Simulation summary

DFT-PBEsol gives LaGeNbO6 in P-31c (remark: doubtful) a hole effective mass mh* harmonically averaged over directions of 2.163 m0.